Computed values

Crystal	Symmetry	System	Functional	Result
rhombohedral PtAlO<sub>2</sub>	R-3m, #166	(01-12) facet	DFT-r2SCAN	surface energy per unit area 1.48 J m-2
ZnCO3·5H2O	P-1	-	r2SCAN+rVV10	shear modulus G 14 GPa; elastic modulus 38 GPa